{"compound": "orthorhombic RaTl", "space_group": "Cmcm", "system": "(150) surface plane", "method": "r2SCAN meta-GGA", "work function [eV]": 2.5}